{"compound": "Fe4Co3Pd", "space_group": "P4/mmm", "method": "revPBE", "net magnetization [μB/atom]": 2.14}
{"compound": "Sr₂PbSnO₆", "space_group": "I4/m", "method": "GGA-PBEsol", "remark": "doubtful", "directionally averaged hole effective mass (harmonic mean) [m₀]": 2.573}
{"compound": "Mn3SnN", "space_group": "R-3m", "system": "+2.4% biaxial strain in the (0001) plane", "method": "optB88-vdW", "net magnetization [μB/atom]": 0.00, "expt.": "unstrained Mn3SnN (perovskite, Pm-3m): saturation moment per atom 0.396 μB (ferromagnetic, per Mn atom)"}
{"compound": "Si3C2Ge", "space_group": "Pm", "method": "PET-OMat-S (machine-learned potential)", "compression modulus [GPa]": 138}
{"compound": "ordered PbS₀.₂₅Se₀.₇₅", "space_group": "P4/mmm", "system": "-4.5% uniaxial strain parallel to [001]", "method": "GGA-PBE", "σ (uniaxial, tension positive) [GPa]": -7.127}
{"compound": "CdGe2I6", "space_group": "P-3m1", "system": "+2.25% shear strain between [11-20] and [1-100]", "method": "LDA", "directionally averaged hole effective mass (harmonic mean) [m₀]": 0.925, "E(ε) − E(0) [meV/atom]": 0.852, "shear stress component [GPa]": 0.359}
{"compound": "TaVNb₂S₈", "system": "atomically thin sheet, biaxially strained in plane by +2.4%", "method": "GGA-PBEsol", "work function [eV]": 5.50}
{"compound": "WMoO6", "space_group": "P21", "method": "rSCAN", "remark": "doubtful", "directionally averaged hole effective mass (harmonic mean) [m₀]": 1.665}
{"compound": "ZrMoN2", "space_group": "R-3m", "system": "+3.6% shear strain between [11-20] and [0001]", "method": "SevenNet-l3i5 (machine-learned potential)", "E(ε) − E(0) [meV/atom]": 4.202, "shear stress component [GPa]": 3.274}
{"compound": "PbPtSe₄", "system": "atomically thin sheet", "method": "HSE06", "calculated minimum direct band gap [eV]": 0.885}
{"compound": "Li₂SbOF₅", "space_group": "P3₁", "system": "(0001) in-plane biaxial strain of +1.6%, no out-of-plane cell relaxation", "method": "GGA-PBE", "calculated electronic band gap [eV]": 2.60}
{"compound": "cubic perovskite PbTiO₃", "method": "PBEsol+U", "calculated electronic band gap [eV]": 2.16}
{"compound": "PbSi₇C₈", "space_group": "Pm", "method": "GGA-PBEsol", "lowest zone-center optical phonon frequency (negative if imaginary) [cm-1]": 89.98}
{"compound": "Cd₃HgS₃Se", "space_group": "P3m1", "system": "[11̄00]–[112̄0] shear strain: +2.4%", "method": "GGA-PBE", "remark": "doubtful: the gap is so narrow that the bands may be crossed or inverted", "calculated minimum direct band gap [eV]": 0.082}
{"compound": "HfMoN₂", "space_group": "P6̄m2", "system": "+1.5% equibiaxial strain in (112̄0)", "method": "WC", "DOS within ~0.2 eV of E_F [states/eV per atom]": 0.592}
{"compound": "Ni₃Cu₃Sn₂", "space_group": "R3̄m", "method": "SevenNet-l3i5 (machine-learned potential)", "lowest zone-center optical phonon frequency (negative if imaginary) [cm-1]": 28.91}
{"compound": "Ni₂VP₂O₉", "space_group": "I4cm", "method": "PBE+U", "largest single-site spin moment (m_max) [μ_B]": 1.810}
{"compound": "ordered GaSe₀.₅S₀.₅", "system": "atomically thin sheet", "method": "SevenNet-l3i5+D3(BJ) (machine-learned potential)", "lowest zone-center optical phonon frequency (negative if imaginary) [cm-1]": 49.27}
{"compound": "HfZrN2", "space_group": "P4/mmm", "system": "+0.8% biaxial strain in the (001) plane", "method": "PET-MAD-S 1.6 (machine-learned potential)", "volume per atom [Å^3/atom]": 12.1}
{"compound": "InGa₂P₃", "space_group": "Cmc2₁", "system": "+1% uniaxial strain parallel to [100]", "method": "HSE06@PBE", "calculated minimum direct band gap [eV]": 1.798}
{"compound": "In₃BP₄", "space_group": "P4̄3m", "method": "PET-MAD-S 1.6 (machine-learned potential)", "volume per atom [Å^3/atom]": 21.4}
{"compound": "AlMoCo₆", "space_group": "P6̄m2", "method": "EAM (force field)", "volume per atom [Å^3/atom]": 12.3}
{"compound": "Pb₃Zn₃STe₅", "space_group": "P3m1", "method": "PBEsol+D3(BJ)", "electron effective mass [m₀]": 0.47}
{"compound": "ordered Si₀.₅Ge₀.₂₅Sn₀.₂₅", "space_group": "R3m", "method": "HSE06", "calculated electronic band gap [eV]": 0.50}